Calculated properties

monoclinic Sc5Se8 in C2/m, monoclinic by r2SCAN+rVV10 -> ΔH_f -1.82 eV per atom
MgRuAs in Pnma by r2SCAN -> ΔH_f -0.46 eV per atom
monoclinic Cu3AgZn2 in C2/m, monoclinic by r2SCAN -> ΔH_f -0.03 eV per atom
hexagonal Nb4C3P in P63/mmc, hexagonal by r2SCAN -> ΔH_f -0.75 eV per atom
monoclinic PdAu2Bi2Sb2 in C2/m, monoclinic by r2SCAN+rVV10 -> ΔH_f -0.06 eV per atom
orthorhombic Rh2Pt in Pnma, orthorhombic by r2SCAN -> ΔH_f -0.02 eV per atom
trigonal Ti2N2S in P-3m1, trigonal by r2SCAN -> ΔH_f -1.59 eV per atom
orthorhombic BaPbMnS3 in Cmcm, orthorhombic by r2SCAN+rVV10 -> ΔH_f -1.36 eV per atom
monoclinic Y3MnGa3 in C2/m, monoclinic by r2SCAN -> ΔH_f -0.65 eV per atom
hexagonal LaNiCu4 in P-6m2, hexagonal by r2SCAN -> ΔH_f -0.17 eV per atom [experiment: LaNiCu4 (P6/mmm): formation enthalpy -93.3 kJ/mol, or -0.161 eV/atom (298 K)]
orthorhombic SrTbCuTe3 in Cmcm, orthorhombic by r2SCAN+rVV10 -> ΔH_f -1.42 eV per atom
tetragonal HfCr2Ga4 in I4/mmm, tetragonal by r2SCAN -> ΔH_f -0.23 eV per atom